Computed values

Q: What does r2SCAN+D3(BJ) give for GaInSb₂Se₂Te₄ (Pm)?
A: The cell volume per atom is 29 Å^3/atom.

Q: What does DFT-PBEsol give for Ga₂AlAg₃O₆ (C2/m)?
A: The cell volume per atom is 12 Å^3/atom.

Q: What does DFT-r2SCAN give for LaLu2Ag (P4mm)?
A: The cell volume per atom is 28 Å^3/atom.

Q: What does AM05 give for B₂PAs (P-4m2) (under an applied pressure of 16 GPa)?
A: The cell volume per atom is 11 Å^3/atom.

Q: What does N12 give for PdIr (P4/mmm)?
A: The cell volume per atom is 14 Å^3/atom.

Q: What does AM05 give for CaSr₃S₂O₂ (Cmmm)?
A: The cell volume per atom is 22 Å^3/atom.

Q: What does DFT-PBEsol give for Cu₄K₄SeS₃ (Imm2) (under biaxial strain of -2.4% in the (010) plane)?
A: The cell volume per atom is 21 Å^3/atom.

Q: What does DFT-PBEsol give for SnHgAg₂TeSe₃ (Cm)?
A: The cell volume per atom is 29 Å^3/atom.

Task: estimate the DFT-PBEsol result for SnPbS₂ (R-3m).
Answer: cell volume per atom 25 Å^3/atom

Q: What does DFT-HSE06 give for InZnMg (F-43m)?
A: The cell volume per atom is 22 Å^3/atom.

Q: What does DFT-PBEsol give for CsCaCl3 (P4/mbm)?
A: The cell volume per atom is 31 Å^3/atom.

Task: estimate the DFT-r2SCAN result for Nb₂B₃ (Imm2).
Answer: cell volume per atom 11 Å^3/atom